vdW-DF-cx run on PtS (space group P42/mmc), Si substituting for S, 1 in 16 (remark: doubtful: it includes the strain energy of another functional's geometry) finished: substitutional energy = 1.9 eV
r²SCAN run on zinc dibromide (space group I4̄2d), Ga_{Zn}, substitution level 1/10 finished: substitutional energy = 1.6 eV
TM run on Tl2PtCl6 (space group Fm-3m) finished: computed minimum direct band gap = 1.933 eV
HSE run on Ta3Ru4Al (space group R-3m) finished: computed Eg = 0.0 eV
HSE run on Ta5Mo3 (space group Pmm2), neutral Mo vacancy (next to 4 Mo and 4 Ta), 32-atom cell, Mo-rich (remark: doubtful: it includes the strain energy of another functional's geometry) finished: energy of formation = 4.1 eV
GGA-PBEsol run on ordered Mg₀.₂₅Cd₀.₇₅S₀.₅Te₀.₅ (space group Cm) finished: bulk modulus K = 48 GPa
HSE run on Ba₂VO₄(001) surface (space group I4/mmm), t_film = 19.9 Å finished: computed Eg = 1.9 eV
r²SCAN run on Pd₂AgZn (space group Fm3̄m) finished: unit-cell edge length a = 6.219 Å
DFT-LDA run on Si₂Se, sheet finished: work function = 4.6 eV
HISS run on Gd2OS2 (space group P21/c) finished: magnetic moment per atom = 2.8 μ_B/atom
r2SCAN+D3(BJ) run on ordered Mg₀.₅Zn₁.₅SiO₄ (space group Imm2), Al_{Mg}, substitution level 1/4 finished: substitutional energy = 1.9 eV
r²SCAN run on FeRh₄Si₂(101̄1) surface (space group R3̄m), t_film = 3.5 Å finished: surface energy γ = 2.1 J m-2
GGA-PBEsol run on BaCu₄P₂(110) surface (space group C2/m), t_film = 7.6 Å finished: work function = 4.5 eV
vdW-DF3-opt1 run on Ti₃Se₂ (space group I4/mmm) finished: D(E) averaged from about 0.4 eV below to about 0.4 eV above EF = 0.663 states/eV per atom
GGA-PBEsol run on MgZn₆S₆Se (space group R3m), neutral V_{Zn} (site 6 of 6), supercell size: 42 atoms (remark: doubtful: the moment doesn't fit the electron count, so bands are partly filled on this k-mesh) finished: computed largest energy gap near the Fermi level = 1.657 eV, computed gap between the highest occupied and lowest unoccupied levels = 0.000 eV
GGA-PBEsol run on Sr4Pd8In3Ga (space group Fmm2) finished: ΔEf = -0.6 eV/atom
HSE run on Ca₂HfIr₃(101̄0) surface (space group P6₃/mmc), t_film = 9.8 Å (remark: doubtful) finished: D(E) averaged from about 0.2 eV below to about 0.2 eV above EF = 0.501 states/eV per atom
HSE run on Mn₂NiAl₃(110) surface (space group P4/mmm), t_film = 7.8 Å finished: D(E) averaged from about 0.2 eV below to about 0.2 eV above EF = 0.339 states/eV per atom, spin polarization near EF = -41.03 %, largest atomic spin magnetic moment = 4.126 μB
mBEEF run on Pt₆AuIn (space group P4/mmm), neutral Pt_{In}, 32-atom host supercell, chemical potentials taken from the elemental phases (remark: doubtful: it includes the strain energy of another functional's geometry) finished: energy of formation = 1.7 eV
PET-MAD-S 1.6 (machine-learned potential) run on HfZr₂Ru₃ (space group P3̄m1) finished: C44 = 84.01 GPa, Poisson's ratio (Hill) = 0.288, vL (polycrystal) = 4.512 km/s, vt (polycrystal) = 2.464 km/s, elastic Debye temperature θD = 316.0 K
r²SCAN run on SrRh2B2 (space group Fddd), (010) surface, 7.0 Å film finished: mean nearest-neighbor separation = 2.219 Å, separation of the film's two opposite outermost atomic planes = 5.626 Å, minimum atomic pair distance r_min = 1.972 Å
r2SCAN+rVV10 run on Au₅Zn₄Al (space group P4/mmm) (remark: doubtful) finished: D(E) averaged from about 0.4 eV below to about 0.4 eV above EF = 0.210 states/eV per atom
GGA-PBEsol run on MgHN(110) surface (space group Ama2), t_film = 7.0 Å finished: surface energy γ = 1.1 J m-2
optB88-vdW run on ordered HfSSe₀.₆Te₀.₄ (space group Cm), neutral V_{S} (site 3 of 5), 30-atom host supercell, chemical potentials taken from the elemental phases (remark: doubtful: it includes the strain energy of another functional's geometry) finished: energy of formation = 4.6 eV
r²SCAN run on SrLa₃Au₄ (space group P4/mmm), neutral V_{La} (site 1 of 3), 32-atom host supercell, chemical potentials taken from the elemental phases finished: energy of formation = 1.7 eV
HISS+SOC run on Y₂Sb (space group P4/nmm) finished: computed Eg = 0.0 eV
MACE-MPA-0 (machine-learned potential) run on YSi₃ (space group I4/mmm), Ti_{Y} (17-fold site), substitution level 1/8 finished: substitutional energy = 1.4 eV
optB88-vdW run on tetragonal barium titanium oxide (space group P4mm) finished: computed largest energy gap near the Fermi level = 1.895 eV, computed gap between the highest occupied and lowest unoccupied levels = 1.895 eV [experiment: band gap 3.2 eV (undoped)]
r²SCAN run on RbTl₂F₇(100) surface (space group Cmmm), t_film = 3.4 Å finished: ionization potential = 9.1 eV
r2SCAN+SOC run on La₂Au₄Ga₃Sb (space group P4̄m2), neutral Ga_{La}, 30-atom host supercell, chemical potentials taken from the elemental phases (remark: doubtful: it includes the strain energy of another functional's geometry) finished: energy of formation = 4.0 eV
PET-OMAD-S (machine-learned potential) run on ordered KTe₀.₅Se₁.₅(001) surface (space group P2₁/c), t_film = 18.8 Å finished: surface energy γ = 0.1 J m-2
GGA-PBEsol run on La₂YCo₉ (space group C2/m) finished: unit-cell edge length a = 8.486 Å, lattice parameter b = 4.899 Å, cell parameter along the c axis = 8.739 Å